Task: estimate the r2SCAN meta-GGA result for a neutral vacancy on the silicon sublattice (site 7 of 8) in SnSi₈C (#1) (30-site supercell, all Δμ = 0 relative to the elemental phases).
Answer: formation energy E_f 3.43 eV

Task: estimate the HSE06 hybrid DFT result for a (1 0 0) slab of zirconium titanium nitride (Zr₃TiN₄) (#139) (d_slab = 4.5 Å).
Answer: calculated band-gap energy 0.00 eV